Computed values

* Si(111) [Fd$\bar{3}$m]/InSe(0001) [P6$_3$/mmc] interface: r2SCAN+rVV10 with HSE06 band edges valence-band offset (Si minus InSe) -0.570 eV, conduction-band offset (Si minus InSe) -0.576 eV
* Fm-3m CeO2(111) on P-3m1 Ge2Sb2Te5(0001): r2SCAN+rVV10 with HSE06 band edges valence-band offset (CeO$_2$ minus Ge$_2$Sb$_2$Te$_5$) -2.76 eV, conduction-band offset (CeO$_2$ minus Ge$_2$Sb$_2$Te$_5$) 0.384 eV
* Fm-3m MgO(100) on P4mm PbTiO3(210): r2SCAN+rVV10 with HSE06 band edges valence-band offset (MgO minus PbTiO$_3$) -1.25 eV, conduction-band offset (MgO minus PbTiO$_3$) 2.59 eV
* ZnTe(110) [F$\bar{4}$3m]/Pb$_2$ZrTiO$_6$(110) [I4mm] [perovskite (100)] interface: r2SCAN+rVV10 with HSE06 band edges valence-band offset (ZnTe minus Pb$_2$ZrTiO$_6$) 1.44 eV
* GaAs(100) [F$\bar{4}$3m]/BaO(100) [Fm$\bar{3}$m] interface: r2SCAN+rVV10 with HSE06 band edges valence-band offset (GaAs minus BaO) 2.34 eV, conduction-band offset (GaAs minus BaO) 0.419 eV
* Sc$_2$O$_2$S(0001) [P6$_3$/mmc]/Be$_2$C(111) [Fm$\bar{3}$m] interface: r2SCAN+rVV10 with HSE06 band edges valence-band offset (Sc$_2$O$_2$S minus Be$_2$C) -2.54 eV, conduction-band offset (Sc$_2$O$_2$S minus Be$_2$C) -1.20 eV
* Se(10$\bar{1}$0) [P3$_1$21]/CuGaSe$_2$(110) [I$\bar{4}$2d] interface: r2SCAN+rVV10 with HSE06 band edges valence-band offset (Se minus CuGaSe$_2$) -0.00843 eV, conduction-band offset (Se minus CuGaSe$_2$) 0.203 eV
* ZnS(100) [F$\bar{4}$3m]/Rh$_2$O$_3$(100) [Pbcn] interface: r2SCAN+rVV10 with HSE06 band edges valence-band offset (ZnS minus Rh$_2$O$_3$) -0.424 eV, conduction-band offset (ZnS minus Rh$_2$O$_3$) 0.417 eV